Computed values

(101) surface of α-cristobalite SiO₂ with 4.9 Q³ silanols per nm², reaction O-SiH2(NHtBu)* + NH3 → O-SiH(NH2)(NHtBu)* + H2 (co-reactant's ligand exchange; following O-H* + SiH2(NHtBu)2 → O-SiH2(NHtBu)* + tBuNH2; the grafted Si is bonded to one O of the surface), periodic cell with a 1.63 nm² cross section | r2SCAN+rVV10 (remark: this method missed its lab check on barriers; a higher saddle may lie on the way) | reaction barrier with respect to the adsorbed initial state 1.47 eV | TS energy relative to isolated reactants 0.78 eV
clean Ge(001)-(2×1), reaction NH3(g) → NH2* + H* (dissociative adsorption; NH2 goes to the Ge atom and H to the Sn atom) at the two atoms of one dimer (bare Ge and bare Sn), 2.56 nm² slab cell | rev-vdW-DF2//r2SCAN+rVV10 (remark: r2SCAN+rVV10 missed its lab check on barriers) | energy barrier measured from the adsorbed state 1.75 eV | ETS relative to separated reactants 0.72 eV | reverse activation energy 0.99 eV
unmodified (-111) face of monoclinic-phase ZrO₂, etch step *ZrF + HF(g) → *ZrF-F + H (on 1 O), where F is shared with Zr (HF splitting its H-F bond; once the site has reacted with 1 HF), lateral cell area of 1.33 nm² | ωB97M-V//r2SCAN+rVV10 (remark: not checked against measurements; a higher saddle may lie on the way; the saddle covers only a later part of the step) | Ea from the initial state of the path 0.06 eV | transition state energy with respect to the separated reactants -1.45 eV | Ea,overall (largest rise from any state to a later one) 0.06 eV
β-Si3N4(0001) with 6.0 NH2 and 6.0 NH per nm², etch step (*N)SiF3 + HF(g) + H2O(g) → *NH + H2O(g) + SiF4(g) (HF breaking the last Si-N back bond, with H2O as the proton's relay; once the site has reacted with 2 HF; the site also has a dative bond), 1.50 nm² cell | HSE06-D3(BJ)//r2SCAN+rVV10 (remark: r2SCAN+rVV10 missed its lab check on barriers; the reference surface relaxed to a lower form) | energy barrier from the adsorbed state 1.44 eV | transition state energy with respect to the separated reactants 0.09 eV | backward barrier from the adsorbed product state 1.93 eV | overall barrier including desorption (largest rise from any state to a later one) 1.44 eV
m-HfO₂(-111) carrying 2.3 terminal OH/nm², 2.3 bridging OH/nm² and 2.3 H₂O/nm², reaction O-H* + SiH3(NiPr2) → O-SiH3* + HNiPr2 (first ligand exchange), 1.31 nm² slab cell | ωB97M-V//r2SCAN+rVV10 (remark: r2SCAN+rVV10 missed its lab check on barriers; a higher saddle may lie on the way) | energy barrier measured from the adsorbed state 0.44 eV | ETS relative to separated reactants -0.35 eV
amorphous Si₂N₂O surface bearing 1.7 NH₂ groups, 3.4 OH groups and 3.4 NH groups per square nanometer, etch step (*N)(*O)2Si(NH2) + H2O(g) → (*N)(*O)2Si(OH) + NH3(g) (H2O replacing NH2), central Si with r(Si–O) = 1.63, 1.64 Å and r(Si–N) = 1.71, 1.72 Å before reaction, scissile bond 1.71 Å, A_cell = 1.18 nm² | RPBE//r2SCAN+rVV10 (remark: r2SCAN+rVV10 missed its lab check on barriers; its edge-sharing tetrahedra may be unusually reactive; one patch of a glass that a learned potential made; one site of one small amorphous model; the surface is metastable, as it has a lower form) | activation energy Ea with respect to the adsorbed reactant state 1.26 eV | TS energy relative to isolated reactants 0.98 eV | backward barrier from the surface-bound products 1.48 eV
H-terminated 2×1 surface of 3C-SiC(001), reaction H* + H* → H2(g) (recombinative desorption) at the two atoms of one dimer (Si-H and Si-H), 1.52 nm² slab cell | rev-vdW-DF2//r2SCAN+rVV10 (remark: r2SCAN+rVV10 missed its lab check on barriers; a higher saddle may lie on the way; other bonds change too) | activation energy 3.31 eV | backward barrier from the adsorbed products 0.51 eV
hydroxylated α-Al₂O₃(0001) (15.3 bridging OH nm⁻²), reaction O-H* + ZnMe2 → O-ZnMe* + CH4 (first ligand exchange), periodic cell with a 1.37 nm² cross section | RPBE//r2SCAN+rVV10 (remark: r2SCAN+rVV10 missed its lab check on barriers) | reaction barrier with respect to the adsorbed initial state 0.83 eV | TS energy relative to isolated reactants 1.18 eV | backward activation energy from the adsorbed product complex 1.87 eV | overall energy barrier including desorption (largest rise from any state to a subsequent one) 1.18 eV
Si(111), with one H on each top Si atom, reaction Si-H* + Ta(NMe2)5 → Si-Ta(NMe2)4* + HNMe2 (ligand exchange on a hydrogen-ended surface), 1.15 nm² cell | HSE06-D3(BJ)//r2SCAN+rVV10 (remark: not checked against measurements; a higher saddle may lie on the way) | reaction barrier with respect to the adsorbed initial state 1.07 eV | TS energy relative to isolated reactants 0.31 eV | reverse activation energy (largest rise from a minimum to a saddle point) 0.60 eV | overall energy barrier including desorption (largest rise from any state to a subsequent one) 1.07 eV
clean Ta-terminated θ-TaN(0001), etch step CH3F(g) → CH3 (on 3 Ta) + F (on 3 Ta) (CH3F breaking its C-F bond), lateral cell area of 0.89 nm² | RPBE//r2SCAN+rVV10 (remark: not checked against measurements; a structure isn't fully relaxed; its electronic state is in doubt; the surface is metastable, as it has a lower form) | energy barrier from the adsorbed state 0.69 eV | transition state energy with respect to the separated reactants 0.78 eV | reverse activation energy 4.05 eV | Ea,overall (largest rise from any state to a later one) 0.78 eV
hydroxylated bixbyite Y2O3(111), with 3.1 bridging OH per nm², reaction O-Y(MeCp)2* + H2O → O-Y(MeCp)(OH)* + MeCpH (co-reactant's ligand exchange; following O-H* + Y(MeCp)3 → O-Y(MeCp)2* + MeCpH; the grafted Y is bonded to one O and one OH of the surface), 1.94 nm² cell | HSE06-D3(BJ)//r2SCAN+rVV10 (remark: r2SCAN+rVV10 missed its lab check on barriers; the barrier may be largely the molecule's release from another site) | energy barrier measured from the adsorbed state 1.10 eV | ETS relative to separated reactants 0.08 eV | backward barrier from the adsorbed products 0.29 eV
hydroxylated rutile SnO₂ (110) surface with terminal and bridging OH densities of 4.7 and 4.7 nm⁻² respectively, reaction OH* + phenol → OPh* + H2O (surface group's replacement), 1.29 nm² slab cell | RPBE//r2SCAN+rVV10 (remark: not checked against measurements; sensitive to the slab's thickness) | energy barrier measured from the adsorbed state 1.44 eV | ETS relative to separated reactants 1.53 eV | backward barrier from the adsorbed products 0.99 eV | overall energy barrier including desorption (largest rise from any state to a later one) 1.53 eV
glassy TiSi₂O₆, reaction Si-O + NH3 → Si-NH2 + H-O of one molecule with one Si-O bond, scission of a representative 1.61 Å bond, with 4 O around the attacked silicon and 2 Si subtending 134° at the leaving oxygen | rev-vdW-DF2 on r2SCAN+rVV10 geometries (remark: barely checked against measurements; a learned potential made the glass; other bonds change too; probably about 0.2 eV too low, to judge by coupled cluster on molecules; the search is unsure in glasses with a metal; includes the molecule's move from another atom, where it may react more easily; the attacked bond doesn't fully break) | reaction barrier measured from the molecule's most stable state beside the bond 2.60 eV
hydroxylated anatase TiO2(001), with 4.7 terminal OH per nm², reaction O-H* + TiCp(NMe2)3 → O-Ti(NMe2)3* + CpH (first ligand exchange), 1.28 nm² cell | rev-vdW-DF2//r2SCAN+rVV10 (remark: r2SCAN+rVV10 missed its lab check on barriers; a barrierless path may exist; a lower path may exist; charge probably enters the slab's conduction band, so it's sensitive to the k-mesh and method) | energy barrier measured from the adsorbed state 0.99 eV | overall energy barrier including desorption (largest rise from any state to a later one) 0.99 eV
GaP(110) slab, otherwise clean, reaction CH3* + H* → CH4(g) (recombinative desorption) at two top atoms that face each other across a trough (Ga-CH3 and P-H), periodic cell with a 1.25 nm² cross section | rev-vdW-DF2//r2SCAN+rVV10 (remark: r2SCAN+rVV10 missed its lab check on barriers) | activation energy 1.23 eV | backward activation energy from the adsorbed product complex 1.70 eV
H-covered Si(001)-2×1, reaction GeH3SiH3(g) + H* → GeH3* + SiH4(g) (exchange with a surface group; the molecule's Ge atom gives one of its own H atoms to the leaving group, and takes the surface's) at a surface Ge atom next to Si, 2.36 nm² cell | r2SCAN+rVV10 (remark: not checked against measurements) | reaction barrier with respect to the adsorbed initial state 1.55 eV | TS energy relative to isolated reactants 1.20 eV | backward activation energy from the adsorbed product complex 1.82 eV | overall energy barrier including desorption (largest rise from any state to a subsequent one) 1.55 eV
H-covered AlN(0001), reaction H* + H* → H2(g) (recombinative desorption) at two neighbouring top atoms (Al-H and Al-H), H on three top atoms in four, 1.00 nm² cell | HSE06-D3(BJ)//r2SCAN+rVV10 (remark: r2SCAN+rVV10 missed its lab check on barriers; a higher saddle may lie on the way) | activation energy 2.40 eV | barrier for the reverse step from an intermediate 0.35 eV | overall energy barrier including desorption (largest rise from any state to a subsequent one) 2.83 eV
adsorbate-free MgO(100), ligand transfer O* + POCl3 → O-POCl2* + Cl*, which hands Cl to a top Mg atom (originally bonded to 5 O), lateral cell area of 1.41 nm² | RPBE//r2SCAN+rVV10 (remark: not checked against measurements; a lower path may exist) | Ea from the initial state of the path 0.53 eV | transition state energy with respect to the separated reactants 0.72 eV | reverse activation energy 1.24 eV | Ea,overall (largest rise from any state to a later one) 0.72 eV
hydroxylated wurtzite ZnO(0001) with 5.6×10¹⁴ cm⁻² bridging OH groups, reaction O-ZnEt* + O → O-ZnO* + Et (ligand's substitution by a radical; following O-H* + ZnEt2 → O-ZnEt* + C2H6; the grafted Zn is bonded to one O and one OH of the surface), 1.08 nm² slab cell | HSE06-D3(BJ)//r2SCAN+rVV10 (remark: not checked against measurements; charge probably enters the slab's conduction band, so it's sensitive to the k-mesh and method; its electronic state is in doubt; no saddle was found; other bonds change too; the polar slab has an unscreened field; the surface has already gained unpaired spins) | energy barrier measured from the adsorbed state -0.03 eV | overall energy barrier including desorption (largest rise from any state to a later one) 0.00 eV
5-fold site on the GaF₃(01-12) surface, ligand transfer F* + AlH(CH3)2 → H* + AlF(CH3)2, which hands H to a top Ga atom (originally bonded to 5 F), lateral cell area of 2.01 nm² | r2SCAN+rVV10 (remark: this method missed its lab check on barriers; a barrierless path may exist; a higher saddle may lie on the way; a lower path may exist; the saddle covers only a later part of the step; the saddle may be that of another motion) | Ea from the initial state of the path 0.01 eV | transition state energy with respect to the separated reactants -2.86 eV | overall barrier including desorption (largest rise from any state to a later one) 2.72 eV
clean Ge(001)-(2×1), reaction GeH3CH3(g) → GeH2CH3* + H* (dissociative adsorption) at the two atoms of one dimer (bare Ge and bare Ge), 2.56 nm² slab cell | HSE06-D3(BJ)//r2SCAN+rVV10 (remark: r2SCAN+rVV10 missed its lab check on barriers) | energy barrier measured from the adsorbed state 0.72 eV | ETS relative to separated reactants 0.05 eV | reverse activation energy 1.88 eV | Ea,overall (largest energy increase from any state to a later one) 0.72 eV
bare GaSb(110), etch step (*Sb)2(*SbH)GaCl → the surface without it + GaCl(g) (GaCl leaving; once the site has reacted with 1 HCl), 1.58 nm² cell | HSE06-D3(BJ)//r2SCAN+rVV10 (remark: not checked against measurements; it's only for a move to another site; the saddle may be that of another motion) | activation energy 2.10 eV | backward barrier from the adsorbed product state 0.91 eV | overall barrier including desorption (largest rise from any state to a later one) 2.38 eV
LiF (100), ligand transfer F* + SiFCl3 → Cl* + SiF2Cl2, which hands Cl to a top Li atom (originally bonded to 5 F), lateral cell area of 1.18 nm² | HSE06-D3(BJ)//r2SCAN+rVV10 (remark: r2SCAN+rVV10 missed its lab check on barriers; a lower path may exist; the saddle may be that of another motion) | energy barrier from the adsorbed state 0.80 eV | transition state energy with respect to the separated reactants 0.20 eV | backward barrier from the adsorbed product state 0.99 eV | overall barrier including desorption (largest rise from any state to a later one) 0.80 eV
glassy Y₂Si₂O₇, reaction Si-O + NH3 → Si-NH2 + H-O of one molecule with one Si-O bond, one site selected for a low-lying product, d(Si–O) = 1.65 Å, attacked Si with 4 O neighbors, leaving O with 1 Si and 2 Y, ∠ at O = 92° and 122° from this bond | rev-vdW-DF2 on r2SCAN+rVV10 geometries (remark: barely checked against measurements; a learned potential made the glass; other bonds change too; probably about 0.2 eV too low, to judge by coupled cluster on molecules; the search is unsure in glasses with a metal; includes the molecule's move from another atom, where it may react more easily) | reaction barrier measured from the molecule's most stable state beside the bond 0.73 eV
clean Ni(100), etch step CH3F(g) → CH3 (on 2 Ni) + F (on 2 Ni) (CH3F breaking its C-F bond), lateral cell area of 0.96 nm² | r2SCAN+rVV10 (remark: not checked against measurements; a lower path may exist) | energy barrier from the adsorbed state 0.88 eV | transition state energy with respect to the separated reactants 0.47 eV | reverse activation energy 2.37 eV | Ea,overall (largest rise from any state to a later one) 0.88 eV
5-fold site on the ScF₃(100) surface, ligand transfer F* + SiCl(CH3)3 → Cl* + SiF(CH3)3, which hands Cl to a top Sc atom (originally bonded to 5 F), lateral cell area of 1.62 nm² | rev-vdW-DF2//r2SCAN+rVV10 (remark: r2SCAN+rVV10 missed its lab check on barriers) | energy barrier from the adsorbed state 0.81 eV | transition state energy with respect to the separated reactants -0.08 eV | backward barrier from the adsorbed product state 0.85 eV
amorphous sp²-bonded BN, reaction B-N + HCl → B-Cl + H-N of one molecule with one B-N bond, at one 1.44 Å bond picked for a low transition state, with the attacked B bonded to 3 N, and the leaving N to 3 B at angles of 106° and 112° to the bond | rev-vdW-DF2 on r2SCAN+rVV10 geometries (remark: barely checked against measurements; the glass is a bond-switching model; probably about 0.2 eV too low, to judge by coupled cluster on molecules; the highest of 2 saddles; next to no barrier is left with zero-point energy) | reaction barrier measured from the molecule's most stable state beside the bond 0.03 eV
MgCl₂ (10-14), ligand transfer Cl* + HI → I* + HCl, which hands I to a top Mg atom (originally bonded to 5 Cl), lateral cell area of 1.56 nm² | ωB97M-V//r2SCAN+rVV10 (remark: r2SCAN+rVV10 missed its lab check on barriers; a lower path may exist; the saddle may be that of another motion) | energy barrier from the adsorbed state 0.85 eV | transition state energy with respect to the separated reactants 0.49 eV | backward barrier from the adsorbed product state 0.24 eV
organosilica glass (SiCOH) with equimolar CH3 and Si (model composition Si₂₂C₂₂O₃₃H₆₆), reaction Si-O + CH3OH → Si-OCH3 + H-O of one molecule with one Si-O bond, for the bond with the lowest-lying transition state identified | r2SCAN+rVV10 (remark: barely checked against measurements; the glass is a bond-switching model; probably about 0.2 eV too low, to judge by coupled cluster on molecules) | reaction barrier measured from the molecule's most stable state beside the bond 1.52 eV
otherwise uncovered (110) surface of AlSb, reaction C2H5* + H* → C2H6(g) (recombinative desorption) at two bonded surface atoms (Al-C2H5 and Sb-H), 1.61 nm² slab cell | rev-vdW-DF2//r2SCAN+rVV10 (remark: r2SCAN+rVV10 missed its lab check on barriers) | activation energy 1.05 eV | backward barrier from the adsorbed products 1.46 eV
Re(0001) bearing 3.8 terrace F per nm², etch step *ReF4 + *F → ReF5(g) (the Re is an adatom, and takes F from the terrace), lateral cell area of 1.05 nm² | r2SCAN+rVV10 (remark: not checked against measurements) | activation energy 1.01 eV | backward barrier from the adsorbed product state 0.05 eV
clean Au(111), etch step CF4(g) → CF3 (on 1 Au) + F (on 3 Au) (CF4 breaking its C-F bond), lateral cell area of 1.16 nm² | RPBE//r2SCAN+rVV10 (remark: not checked against measurements) | energy barrier from the adsorbed state 2.86 eV | transition state energy with respect to the separated reactants 3.03 eV | reverse activation energy 0.87 eV | Ea,overall (largest rise from any state to a later one) 3.03 eV